Q: What does DFT (PBEsol) give for V4In2CO (P-3m1) (remark: without LO-TO splitting)?
A: The top zone-centre optical mode is 693 cm^-1.

Q: What does r2SCAN meta-GGA give for MoN2 (P-6m2) (at 8 GPa)?
A: The theoretical direct gap E_g,dir is 1.378 eV.

Task: estimate the DFT (PBEsol) result for InAl2P2As (P3m1) (+1.5% biaxial strain in the (10-10) plane).
Answer: lowest zone-center optical phonon frequency (negative if imaginary) 55.10 cm^-1, average lattice thermal conductivity at 300 K 19.49 W m⁻¹ K⁻¹, lattice thermal conductivity perpendicular to the c axis at 300 K 23.00 W m⁻¹ K⁻¹, κ_ph ∥ c at 300 K 12.48 W m⁻¹ K⁻¹ and κ_l,avg (300 K, no isotope scattering) 19.51 W m⁻¹ K⁻¹

Q: What does r2SCAN meta-GGA give for SrPdF6 (Fm-3m) (+3% biaxial strain in the (001) plane, other dimensions held)?
A: The strain energy E_s is 13.78 meV per atom and the average in-plane stress (tensile positive) is 3.302 GPa.